Computed values

## Na2SiO3 (Cmc21, no. 36), (010) biaxial strain, ε = +1%
DFT-PBEsol results
computed smallest direct gap: 4.140 eV